Simulation summary

Task: estimate the RPBE on rescaled r2SCAN geometries result for the I–vacancy complex in W in Im-3m (equilibrium vacancies, 1 bar HI + 1 bar H2, compound formation excluded) (remark: not checked against measurements).
Answer: log10 of the solubility in I atoms per host atom (100 °C) -76.6, log10 of the solubility in I atoms per host atom (400 °C) -44.8 and log10 of the solubility in I atoms per host atom (800 °C) -30.0

Q: What does r2SCAN+rVV10 give for one NH3 molecule in hydrogenated a-Si containing 10 atomic percent hydrogen (represented by H12Si108) (static, min.-energy site, 1 cell, d(center–nearest atom) = 1.62 Å in pristine glass, min. contact d(N···Si) = 1.90 Å) (remark: a learned potential made the glass; bonds of the glass change)?
A: The harmonic wavenumber of the guest with the glass held still (7th highest mode) is 800 cm-1, the harmonic wavenumber of the guest with the glass held still (8th highest mode) is 780 cm-1, the harmonic wavenumber of the guest with the glass held still (9th highest mode) is 470 cm-1, the harmonic wavenumber of the guest with the glass held still (10th highest mode) is 190 cm-1, the harmonic wavenumber of the guest with the glass held still (11th highest mode) is 180 cm-1 and the harmonic wavenumber of the guest with the glass held still (12th highest mode) is 150 cm-1.

Task: estimate the r2SCAN-D4//ωB97X-D3(BJ) result for gaseous NiI (name: nickel monoiodide) (remark: not checked against measurements; the double hybrid and the other functionals disagree; a ground state's spin is unsure; probably a little low, as the bonds to iodine come out too short).
Answer: anion vertical detachment energy 1.78 eV

Task: estimate the HSE06 on r2SCAN+rVV10 geometries result for W dopant on the Hf site at the 180° (010) domain wall in orthorhombic Pca2_1 Hf0.5Zr0.5O2 (tetragonal pattern unchanged across the wall, polar layers unshifted, cations ordered in alternating planes ⊥ c, charge q = +2, defect position (0, 0, 0) in nonpolar parent-cell coordinates, wall area 53 Å²/defect, non-crossing wall motion (each O stays in its own cation tetrahedron)) (remark: not checked against measurements; the wall slides freely from some places; uncorrected for its images' field, which can attract the wall).
Answer: barrier for the wall to step through the defect (easier direction) 0.342 eV, barrier for the wall to step through the defect (harder direction) 0.704 eV, highest overall climb for the wall to pass the defect (easier direction) 0.826 eV and highest overall climb for the wall to pass the defect (harder direction) 0.826 eV

Task: estimate the RPBE result for Mn solute atom at the Σ9 (114) symmetric tilt grain boundary about the [1-10] axis in body-centred cubic Mo (one segregated atom for every 0.84 nm² of boundary) (remark: the same calculation in r2SCAN missed its lab check).
Answer: segregation energy from a substitutional site in bulk Mo (negative if bound) (most stable site) -0.82 eV

Task: estimate the HSE06 result for an O vacancy near the interface of amorphous HfO2 on amorphous In3GaZn2O8 (5.5 Å into the amorphous In3GaZn2O8 from interface 2, at a site bonded to 1 Ga + 1 In + 1 Zn) (remark: one site in one model).
Answer: net spin moment (charge state +1) 1 μB, shortest distance across the vacancy, Ga-In (charge state +1) 3.31 Å and largest Hirshfeld spin of one atom, on In (charge state +1) 0.26 μB

Q: What does r²SCAN give for tetragonal (P42/nmc) HfO2 with W on 12.5% of the cation sites and compensating vacancies on 6.25% of the cation sites (stress-free, one quasi-random Hf26W4O64 cell) (remark: the same calculation in r2SCAN+rVV10 missed its lab check; the tetragonal cell is distorted, and is tetragonal only on average)?
A: The mean static permittivity (at fixed strain) is 27.6, the lowest principal static permittivity (at fixed strain) is 24.6, the middle principal static permittivity (at fixed strain) is 27.9 and the highest principal static permittivity (at fixed strain) is 30.4.

Q: What does HSE06 ΔSCF on r2SCAN+rVV10 geometries give for a surface O atom (bonded to H and Ga, and to Ti of the adsorbate; 0.9 Å below the adsorbate-free surface's top heavy atom) beside intact adsorbed Ti(NMe2)4 on amorphous InGaZnO4 with 6.9 OH per nm² (coverage 0.86 per nm²) (remark: its lab check passed, but had no case like this; one small patch, and a learned potential made the glass; the surface is metastable, as it has a lower form)?
A: The core-level O 1s binding energy (from the vacuum level of the adsorbate-free surface, calibrated to one measured line) is 536.15 eV and the core-level O 1s binding-energy shift (relative to the substrate's own line) is 1.61 eV.

Q: What does r2SCAN+rVV10 give for CoCp(CO)2 adsorbed on bare NiAl(110) (coverage 1.08 × 10¹⁴ cm⁻², molecular state)?
A: The deformation energy of the surface is 0.53 eV, the deformation energy of the adsorbate is 2.32 eV, the interaction energy of the deformed adsorbate and surface is -4.66 eV and the nonlocal dispersion term of the adsorption energy is -0.66 eV.

Q: What does r2SCAN-D4//ωB97X-D3(BJ) give for the gas-phase dissociative electron attachment e⁻ + InCl3(OMe2) → InCl2(OMe2)⁻ + Cl (remark: not checked against measurements)?
A: The thermochemical threshold energy at 0 K is 1.16 eV.

Task: estimate the r2SCAN+rVV10 on rev-vdW-DF2 geometries result for an ordered monolayer of the aminosilane C14H16F17NSi (O-H* + R-SiMe2(NMe2) → O-SiMe2R* + HNMe2, R = 1H,1H,2H,2H-perfluorodecyl) on OH-terminated α-quartz SiO2(0001) with 9.7 geminal OH groups per nm² (remark: this kind of calculation missed its lab check).
Answer: packing density with the lowest energy per molecule (out of 1.95, 2.44 and 3.25) 1.95 molecules/nm²

Q: What does ωB97M-V//ωB97X-D3(BJ) give for the breakup of the free negative ion InCl3(NH3)⁻ into InCl2(NH3) and Cl⁻ fragments (remark: not checked against measurements)?
A: The dissociation energy at 0 K is 1.93 eV.